Computed values

crystal & space group & system & method & remark & result \\
\hline
4H-SiC(0001), with one H on each top Si atom & - & etch step (*C)3Si• + CH3F(g) → (*C)3SiF + CH3(g) (the dangling bond taking F from CH3F), 0.98 nm² cell & HSE06-D3(BJ)//r2SCAN+rVV10 & on the hexagonally stacked one of this polytype's two terraces & lowest unoccupied level of the slab (after the step, with any gaseous product gone, relative to vacuum) -3.29 eV \\
Nb4N3 & I4/mmm & In_Nb, lowest of the nonequivalent sites, elemental-reference or zero-vacancy-energy bounds for the rich limits, equilibrium with other compounds disregarded & r2SCAN & not checked against measurements & solution energy (Nb-rich, In from bulk In) 3.37 eV; solution energy (N-rich, In from bulk In) 1.75 eV \\
acetic acid adsorbed on AlN(0001), with OH on three in four of the top Al atoms and H2O on the rest & - & 1.00 intact molecules per nm² & r2SCAN+rVV10 & the slab has an unscreened polarization field; the surface is metastable, as it has a lower form; at best metastable, as a reacted form is lower in r2SCAN+rVV10 & shortest hydrogen bond (O-H···O, from the adsorbate's H to the acceptor) 1.43 Å; largest change in O-H bond length on adsorption 0.088 Å; largest change in C-O bond length on adsorption -0.060 Å; largest change in C-H bond length on adsorption -0.004 Å \\
rocksalt MgO & - & Na_Mg, charge 0, spin 1/2, about Cs symmetry, nucleus: O with 5 Mg at 2.02 to 2.12 Å and 1 Na at 2.21 Å, 3.09 Å from the atom with the most spin & DD-PBE0 on HSE06 geometries & HSE06, which gave the structure, may spread the hole too far; its structure isn't quite that of the measured centre & isotropic ¹⁷O hyperfine coupling a -3.28 MHz; axial ¹⁷O hyperfine coupling b (A∥ = a + 2b) -6.48 MHz; net spin on the atom (in its Voronoi cell) 0.037 electrons \\